Calculated properties

## freestanding Hf0.5Zr0.5O2 membrane with (-101) faces and 8 cation layers, derived from the monoclinic P21/c polymorph, Hf and Zr alternating plane by plane, 2 surface O swapped for 2 F apiece on each side of a cell of area 35 Å²
PBEsol on r2SCAN+rVV10 geometries results
remark: not checked against measurements
specific surface energy (mean of both faces, relative to the crystal and free HF and H2O at 0 K): -0.45 J/m^2
energy with respect to the bulk monoclinic (P21/c) phase and isolated HF and H2O molecules at 0 K: -122.9 meV per cation
E(products) − E(reactants) per O replaced by 2 F when the clean slab reacts with HF and liberates H2O: -2.025 eV
abs(E_vac(top face) − E_vac(bottom face)): 0.00 eV

## free-standing (010) slab of polar orthorhombic (Pca21) HfO2 with 3 cation layers, polar axis ∥ c, adsorbate-free
HSE06 on r2SCAN+rVV10 geometries results
remark: not checked against measurements; it may have no barrier to the lower form; only metastable
specific surface energy (mean of both faces): 2.26 J/m^2
excess energy over the monoclinic bulk crystal (space group P21/c): 1311.5 meV per cation
abs(E_vac(top face) − E_vac(bottom face)): 0.20 eV

## free-standing wurtzite (P6_3mc) AlN(11-20) slab with 10 cation layers, ε∥ = +2% (biaxial), no surface passivation
PBEsol on r2SCAN+rVV10 geometries results
remark: not checked against measurements
specific surface energy (mean of both faces, relative to the equally strained crystal): 2.31 J/m^2
energy relative to the bulk wurtzite (P63mc) phase without strain: 413.3 meV per cation
energy of the equally strained crystal that it was cut from relative to the bulk wurtzite (P63mc) phase without strain: 12.9 meV per cation
abs(E_vac(top face) − E_vac(bottom face)): 0.00 eV

## free-standing brookite TiO2 nanosheet with (010) faces and 8 cation layers, indices based on a 9.2 × 5.4 × 5.1 Å unit cell, bare surfaces
r2SCAN+rVV10 results
remark: not checked against measurements
specific surface energy (mean of both faces): 1.28 J/m^2
abs(E_vac(top face) − E_vac(bottom face)): 0.01 eV

## free-standing ZrO2 slab (parent phase: antipolar orthorhombic Pbca, orientation: (011), cation layers: 5), indices based on a 10.1 × 5.3 × 5.1 Å unit cell, bare surfaces
one-shot HSE06 on r2SCAN+rVV10 orbitals and geometries results
remark: not checked against measurements
specific surface energy (mean of both faces): 1.59 J/m^2
excess energy over the monoclinic bulk crystal (space group P21/c): 783.7 meV per cation
energy of the parent bulk crystal relative to the bulk monoclinic (P21/c) phase: 54.5 meV per cation

## free-standing fluorite (Fm-3m) CeO2(100) slab with 6 cation layers, zero adsorbate coverage
r2SCAN+rVV10 results
remark: not checked against measurements
specific surface energy (mean of both faces): 1.92 J/m^2
energy relative to the bulk cubic (fluorite, Fm-3m) phase: 588.0 meV per cation
abs(E_vac(top face) − E_vac(bottom face)): 0.00 eV

## cubic nickel monoaluminide in Pm-3m, cubic, (4 4 -1) face, unreconstructed stepped surface with (110) terraces, edge termination ranked second in stability by PBEsol at midpoint chemical potentials, minimum coordination number 7 (on Ni), Al-deficient by 0.5 atoms per period vs. bulk and terraces
RPBE on rescaled PBEsol geometries results
remark: not checked against measurements
specific surface energy (chemical potentials midway between the pure elements' limits): 1.65 J/m^2